DFT results

Q: What does HSE06 give for a Ru substitutional on Ge (Ru_Ge) in rhombohedral germanium telluride?
A: The shortest Ru–Te bond length, q = 0 is 2.66 Å, the Ru displacement from the ideal lattice site, charge state 0 is 0.24 Å, the shortest Ru–Ge bond length, q = -3 is 2.43 Å, the Ru displacement from the ideal lattice site, charge state -3 is 3.04 Å, the shortest Ru–Ge bond length, q = -4 is 2.40 Å and the Ru displacement from the ideal lattice site, charge state -4 is 2.88 Å.